Calculated properties

r2SCAN run on MoZnN2 (P3m1) finished: net magnetic moment μ = 0.00 μB/atom
r2SCAN+U run on KCeCl3 (Pnma) finished: energy of the lowest non-altermagnetic order relative to the lowest altermagnetic order = -1.7 meV per magnetic atom
r2SCAN run on BaSO4 (1 0 0) surface (P-43m) (remark: perhaps lowered by a distortion) finished: surface energy σ = 2.21 J/m^2
r2SCAN run on TaPtCu (Imm2) finished: cell volume per atom = 14.8 Å³ per atom
r2SCAN with independent particles and HSE06's gap run on Al4Be15O21 (Cm), gap: HSE06, wavelength: 150, thickness: 500 finished: spread of the absorption onset energy E_onset between polarisations = 0.02 eV, optical absorption coefficient α at 150 nm = 0.00 per μm, photovoltaic efficiency limit for an absorber thickness of 500 nm = 0.0 %, independent-particle electronic dielectric constant = 2.82, Abbe number V_d = 102.9
r2SCAN+U run on CuPdO2 (I4122) (remark: not an altermagnet) finished: degree of spin polarisation of a current flowing in the best direction = 0.00 %, largest altermagnetic splitting between spin-up and spin-down bands = 0.00 eV, average AM spin splitting = 0.000 eV
r2SCAN run on Nb4Fe2O13 (Cmmm) finished: net magnetic moment μ = 0.00 μB/atom
r2SCAN run on Co3Fe2MnTa4Si2 (Amm2) finished: density = 12.08 g/cm3, ΔE vs. competing phases = 49 meV atom⁻¹, cohesion energy = 6.05 eV/atom, electronic density of states at the Fermi level N(E_F) = 0.77 per eV per atom
r2SCAN run on CuMn2S3 (Ibam) finished: bulk modulus B_0 = 57 GPa
r2SCAN+rVV10 run on MgAl2Se4 (Cmmm) finished: net magnetic moment μ = 0.00 μB/atom
r2SCAN run on BeSrRb2H6 (P21) finished: formation energy = -0.41 eV/atom
HSE06 run on MoIn2O6 (P42/mnm) finished: calculated band gap E_g = 2.32 eV
r2SCAN run on Nb2Sr2O5 (I4/mmm) finished: formation energy = -2.85 eV/atom
r2SCAN+U run on Zr2NiO5 (P21/c) finished: calculated band gap E_g = 2.83 eV
r2SCAN+rVV10 run on Cr3TeSe2 (R-3m) finished: density = 6.01 g/cm3, cohesion energy = 3.75 eV/atom, electronic density of states at the Fermi level N(E_F) = 0.36 per eV per atom
r2SCAN+DMFT at 600 K with a fixed double counting run on Co4Ni3Pd (Amm2), double counting: fixed, bands: r2scan, kelvin: 600 finished: percentage of magnetic-ion-derived states at the poorer edge of the DMFT gap E_g, reported as 0 if E_g is zero or set by a wide band = 0.00 %